We ran PW91 on Ga3AlP2Bi2 (Amm2) and found that its computed bandgap energy is 0.00 eV. When ZrO2 (P42/nmc) is calculated with GW (G₀W₀@PBE), the computed bandgap energy is 5.51 eV. When it is measured, the band gap is 5.8 eV (tetragonal).